According to MACE-MPA-0+D3(BJ) (machine-learned potential), SnPbLa2O6 (No. 148) (+2% biaxial strain in the (0001) plane, other dimensions held) has an energy relative to the unstrained cell of 10.88 meV/atom and a mean in-plane stress, positive in tension of 5.153 GPa.